According to PET-OMAD-S (machine-learned potential), Ti4VC5 (R-3m) (remark: without LO-TO splitting) has a highest Γ-point phonon frequency of 706 cm-1.

According to HSE06@PBE, SnGeSiSe₆ (P2, #3) (biaxially strained by -0.8% in the (100) plane) has a calculated VBM–CBM gap of 1.06 eV.

At the PBE+D3(BJ) level, CuBiAsCl (P3m1, #156) shows a calculated VBM–CBM gap of 0.65 eV.

According to PET-OMat-S (machine-learned potential), ScNbSi₄ (I4/mmm, #139) has a G_VRH of 69.92 GPa and an aggregate Young's modulus Y (VRH) of 172.8 GPa.